First-principles data

compound	case	theory	remark	result
gaseous SnH2(NH2)2⁻	doublet, anion of: diamidodihydridotin	ωB97X-D3(BJ)	the ion is at best metastable	widest H–Sn–N angle 163 °; N–Sn–N angle 86 °
gaseous SnH3(NHtBu)⁻	doublet, anion of: (tert-butylamido)trihydridotin	ωB97X-D3(BJ)	the ion is at best metastable	widest H–Sn–N angle 168 °
gaseous SnH3(NHMe)	name: trihydrido(methylamido)tin	ωB97X-D3(BJ)	-	widest H–Sn–N angle 111 °